Simulation summary

[HISS] ilmenite-type ZnSiO3 (R-3), (11-20) surface, 9.5 Å film: calculated Eg (direct) = 5.780 eV
[DFT-HSE06] AuBa2P(110) surface (Fm-3m), 8.3 Å film: calculated Eg (direct) = 0.738 eV
[DFT-HSE06] strontium tungstate(010) surface (Cmc21), 14.5 Å film: calculated Eg (direct) = 3.965 eV
[r2SCAN+D3(BJ)] PtSrO3 (R-3): calculated Eg (direct) = 1.789 eV
[HISS] scandium(III) telluride(001) surface (Fddd), 12.2 Å film: calculated Eg (direct) = 1.671 eV
[DFT-r2SCAN] ThOHCl (R-3m), 2D form, 3 layers: calculated Eg (direct) = 4.480 eV
[HISS] PtS2Cl2 (C2/m), 2D form, 4 layers: calculated Eg (direct) = 1.793 eV
[DFT-HSE06] AlGa2Sb3 (P63mc): calculated Eg (direct) = 0.904 eV